DFT results

compound & space group & functional & result \\
\hline
CsBiSTe & R3m & DFT (PBEsol) & G$_{VRH}$ 17.32 GPa; modulus of elasticity (Hill average) 44.15 GPa; C11 56.09 GPa; C12 17.24 GPa; C13 22.43 GPa \\
V$_{2}$ZrB$_{2}$ & #139 & PET-OMat-S (machine-learned potential) & G$_{VRH}$ 124.2 GPa; modulus of elasticity (Hill average) 311.7 GPa; C11 305.6 GPa; C12 192.6 GPa; C13 117.0 GPa; C33 446.0 GPa \\
Au$_{2}$NiMg$_{4}$ & #166 & PET-OMat-S (machine-learned potential) & G$_{VRH}$ 28.18 GPa; modulus of elasticity (Hill average) 74.20 GPa; C11 108.5 GPa; C12 54.94 GPa; C13 44.07 GPa; C33 105.3 GPa \\
CdLiAgSiSe$_{3}$S & #1 & PET-OMAD-S+D3(BJ) (machine-learned potential) & G$_{VRH}$ 15.10 GPa; modulus of elasticity (Hill average) 41.26 GPa; highest phonon frequency at q = 0 for the cell used in the calculation 490.3 cm⁻¹; energy of mixing ΔE$_{mix}$ (reference states: AgLiCdSiS$_{4}$ and AgLiCdSiSe$_{4}$, both in space group I$\bar{4}$) 0.789 meV per atom; ν$_{H}$ 0.366; longitudinal wave velocity of the polycrystalline aggregate 3.827 km s⁻¹ \\
SrCa3Pd4 & P4/mmm & MACE-MPA-0 (machine-learned potential) & G$_{VRH}$ 20.37 GPa; modulus of elasticity (Hill average) 54.18 GPa; C11 82.09 GPa; C12 35.19 GPa; C13 41.86 GPa; C33 75.88 GPa \\
Ga$_{5}$Co$_{4}$Rh & #123 & PET-OMat-S (machine-learned potential) & G$_{VRH}$ 59.44 GPa; modulus of elasticity (Hill average) 159.8 GPa; C11 207.9 GPa; C12 157.4 GPa; C13 143.5 GPa; C33 229.8 GPa \\
Al$_{4}$SrBaO$_{8}$ & #1 & r2SCAN meta-GGA & G$_{VRH}$ 44.36 GPa; modulus of elasticity (Hill average) 113.6 GPa; highest phonon frequency at q = 0 for the cell used in the calculation 940.2 cm⁻¹; ν$_{H}$ 0.281; longitudinal wave velocity of the polycrystalline aggregate 6.186 km s⁻¹; transverse acoustic velocity v$_{T}$ in polycrystalline form 3.417 km s⁻¹ \\
CdCa$_{2}$I$_{6}$ & #12 & PET-MAD-S 1.6+D3(BJ) (machine-learned potential) & G$_{VRH}$ 8.13 GPa; modulus of elasticity (Hill average) 20.42 GPa; ν$_{H}$ 0.256 \\
GaAlAg$_{2}$Te$_{4}$ & #82 & PET-OMat-S (machine-learned potential) & G$_{VRH}$ 16.20 GPa; modulus of elasticity (Hill average) 42.96 GPa; highest phonon frequency at q = 0 for the cell used in the calculation 288.8 cm⁻¹; energy of mixing ΔE$_{mix}$ (reference states: AgAlTe$_{2}$ and AgGaTe$_{2}$, both in space group I$\bar{4}$2d) -0.019 meV per atom; ν$_{H}$ 0.326; longitudinal wave velocity of the polycrystalline aggregate 3.406 km s⁻¹ \\
Cd$_{2}$GeSe$_{4}$ & #121 & PET-MAD-S 1.6 (machine-learned potential) & G$_{VRH}$ 14.75 GPa; modulus of elasticity (Hill average) 37.86 GPa; C11 44.05 GPa; C12 15.42 GPa; C13 25.86 GPa; C33 41.13 GPa \\
LaYO3 & R-3 & MACE-MPA-0 (machine-learned potential) & G$_{VRH}$ 47.29 GPa; modulus of elasticity (Hill average) 125.0 GPa; C11 213.2 GPa; C12 111.2 GPa; C13 75.77 GPa; C33 137.9 GPa \\
NaKPH & #156 & PET-MAD-S 1.6 (machine-learned potential) & G$_{VRH}$ 11.80 GPa; modulus of elasticity (Hill average) 29.60 GPa; C11 52.44 GPa; C12 18.78 GPa; C13 2.33 GPa; C33 36.66 GPa \\
Ta$_{2}$ScLuO$_{8}$ & #3 & r2SCAN meta-GGA & G$_{VRH}$ 70.37 GPa; modulus of elasticity (Hill average) 185.7 GPa; energy of mixing ΔE$_{mix}$ (reference states: ScTaO$_{4}$ and LuTaO$_{4}$, both in space group P2/c) 9.710 meV per atom; ν$_{H}$ 0.319; longitudinal wave velocity of the polycrystalline aggregate 5.720 km s⁻¹; transverse acoustic velocity v$_{T}$ in polycrystalline form 2.947 km s⁻¹ \\
NbSn2 & I4/mcm & PET-OMat-S (machine-learned potential) & G$_{VRH}$ 53.93 GPa; modulus of elasticity (Hill average) 134.2 GPa; C11 167.3 GPa; C12 62.27 GPa; C13 34.88 GPa; C33 187.1 GPa \\
Ir$_{7}$Co$_{4}$Fe & #10 & PET-OMat-S (machine-learned potential) & G$_{VRH}$ 148.4 GPa; modulus of elasticity (Hill average) 362.6 GPa; highest phonon frequency at q = 0 for the cell used in the calculation 243.2 cm⁻¹; energy of mixing ΔE$_{mix}$ (reference states: Fe$_{5}$Ir$_{7}$ and Co$_{5}$Ir$_{7}$, both in space group Cmmm) -3.545 meV per atom; ν$_{H}$ 0.222; longitudinal wave velocity of the polycrystalline aggregate 4.899 km s⁻¹ \\
Rh4Co & R-3m & MACE-MPA-0 (machine-learned potential) & G$_{VRH}$ 135.9 GPa; modulus of elasticity (Hill average) 347.8 GPa; C11 477.4 GPa; C12 179.7 GPa; C13 146.6 GPa; C33 470.1 GPa \\
Ti4Rh4AsP3 & P-43m & PET-OMAD-S (machine-learned potential) & G$_{VRH}$ 62.28 GPa; modulus of elasticity (Hill average) 166.5 GPa; highest phonon frequency at q = 0 for the cell used in the calculation 350.5 cm⁻¹; energy of mixing ΔE$_{mix}$ (reference states: TiRhAs and TiRhP, both in space group F$\bar{4}$3m) 2.898 meV per atom; ν$_{H}$ 0.337; longitudinal wave velocity of the polycrystalline aggregate 6.096 km s⁻¹ \\
In$_{3}$AuTi$_{4}$ & #123 & PET-OMAD-S (machine-learned potential) & G$_{VRH}$ 50.76 GPa; modulus of elasticity (Hill average) 131.2 GPa; C11 163.4 GPa; C12 63.91 GPa; C13 85.13 GPa; C33 151.0 GPa \\
FrLi2As & Pmmn & DFT (PBEsol) & G$_{VRH}$ 11.42 GPa; modulus of elasticity (Hill average) 28.70 GPa; ν$_{H}$ 0.256; longitudinal wave velocity of the polycrystalline aggregate 2.681 km s⁻¹; transverse acoustic velocity v$_{T}$ in polycrystalline form 1.534 km s⁻¹ \\
ScY$_{2}$C & #15 & PET-OMAD-S (machine-learned potential) & G$_{VRH}$ 33.49 GPa; modulus of elasticity (Hill average) 84.09 GPa; highest phonon frequency at q = 0 for the cell used in the calculation 477.2 cm⁻¹; energy of mixing ΔE$_{mix}$ (reference states: Y$_{3}$C and Sc$_{3}$C, both in space group Immm) 29.63 meV per atom; ν$_{H}$ 0.255; longitudinal wave velocity of the polycrystalline aggregate 4.857 km s⁻¹ \\
CdPb$_{3}$SeTe$_{3}$ & #8 & DFT (PBEsol) & G$_{VRH}$ 20.06 GPa; modulus of elasticity (Hill average) 52.63 GPa; ν$_{H}$ 0.312; longitudinal wave velocity of the polycrystalline aggregate 3.001 km s⁻¹; transverse acoustic velocity v$_{T}$ in polycrystalline form 1.570 km s⁻¹ \\
MnSrF$_{6}$ & #166 & DFT (PBEsol) & G$_{VRH}$ 21.99 GPa; modulus of elasticity (Hill average) 59.03 GPa; C11 80.56 GPa; C12 54.00 GPa; C13 39.76 GPa; C33 139.9 GPa \\
AlGaBAs$_{2}$P & #5 & PET-OMAD-S (machine-learned potential) & G$_{VRH}$ 48.29 GPa; modulus of elasticity (Hill average) 122.5 GPa; highest phonon frequency at q = 0 for the cell used in the calculation 611.8 cm⁻¹; energy of mixing ΔE$_{mix}$ (reference states: GaAlBP$_{3}$ and GaAlBAs$_{3}$, both in space group Imm2) 5.310 meV per atom; ν$_{H}$ 0.269; empirically estimated Vickers hardness 7.292 GPa \\
ordered Hf$_{0.25}$Ti$_{0.75}$S$_{2}$ & #166 & MACE-MPA-0 (machine-learned potential) & G$_{VRH}$ 27.02 GPa; modulus of elasticity (Hill average) 68.25 GPa; highest phonon frequency at q = 0 for the cell used in the calculation 349.0 cm⁻¹; ν$_{H}$ 0.263; longitudinal wave velocity of the polycrystalline aggregate 4.681 km s⁻¹; transverse acoustic velocity v$_{T}$ in polycrystalline form 2.655 km s⁻¹ \\
InHf$_{3}$P & #63 & MACE-MPA-0 (machine-learned potential) & G$_{VRH}$ 42.47 GPa; modulus of elasticity (Hill average) 111.9 GPa; highest phonon frequency at q = 0 for the cell used in the calculation 370.8 cm⁻¹; ν$_{H}$ 0.317; longitudinal wave velocity of the polycrystalline aggregate 3.809 km s⁻¹; transverse acoustic velocity v$_{T}$ in polycrystalline form 1.970 km s⁻¹ \\
PdSr$_{2}$O$_{4}$ & #55 & DFT (PBEsol) & G$_{VRH}$ 48.77 GPa; modulus of elasticity (Hill average) 126.4 GPa; ν$_{H}$ 0.296; longitudinal wave velocity of the polycrystalline aggregate 5.345 km s⁻¹; transverse acoustic velocity v$_{T}$ in polycrystalline form 2.877 km s⁻¹ \\
In4GaN5 & Imm2 & PET-OMAD-S+D3(BJ) (machine-learned potential) & G$_{VRH}$ 55.99 GPa; modulus of elasticity (Hill average) 148.8 GPa; ν$_{H}$ 0.329; empirically estimated Vickers hardness 8.455 GPa; longitudinal wave velocity of the polycrystalline aggregate 5.628 km s⁻¹; transverse acoustic velocity v$_{T}$ in polycrystalline form 2.842 km s⁻¹ \\
AlPdTi & #194 & MACE-MPA-0 (machine-learned potential) & G$_{VRH}$ 46.50 GPa; modulus of elasticity (Hill average) 124.5 GPa; C11 250.2 GPa; C12 116.7 GPa; C13 83.42 GPa; C33 147.1 GPa \\
IrTi$_{2}$Si$_{2}$ & #12 & PET-OMAD-S (machine-learned potential) & G$_{VRH}$ 86.31 GPa; modulus of elasticity (Hill average) 221.0 GPa; ν$_{H}$ 0.280; longitudinal wave velocity of the polycrystalline aggregate 6.036 km s⁻¹; transverse acoustic velocity v$_{T}$ in polycrystalline form 3.335 km s⁻¹; Θ$_{D}$ (elastic) 451.4 K \\
ordered GaSb$_{0.875}$P$_{0.125}$ & #156 & PET-OMat-S (machine-learned potential) & G$_{VRH}$ 29.01 GPa; modulus of elasticity (Hill average) 71.87 GPa; highest phonon frequency at q = 0 for the cell used in the calculation 305.0 cm⁻¹; energy of mixing ΔE$_{mix}$ (reference states: GaP and GaSb, both in space group P63mc) 19.62 meV per atom; ν$_{H}$ 0.239; empirically estimated Vickers hardness 4.380 GPa \\
Cr2Pt6B & Fm-3m & MACE-MPA-0 (machine-learned potential) & G$_{VRH}$ 52.86 GPa; modulus of elasticity (Hill average) 146.7 GPa; C11 302.5 GPa; C12 173.9 GPa; C44 46.37 GPa; ν$_{H}$ 0.387 \\
Pt$_{2}$HfScSr & #119 & MACE-MPA-0 (machine-learned potential) & G$_{VRH}$ 31.45 GPa; modulus of elasticity (Hill average) 83.35 GPa; C11 122.5 GPa; C12 51.37 GPa; C13 63.63 GPa; C33 113.5 GPa \\